With r²SCAN, we obtain for Au at the Σ3 (112)[1-10] symmetric tilt grain boundary in fcc Cu (substituting on the most compressed Cu site, one solute atom per 0.63 nm²) (remark: this method missed its lab check) a segregation energy relative to a substitutional site in bulk Cu (negative = favorable segregation) of 0.21 eV.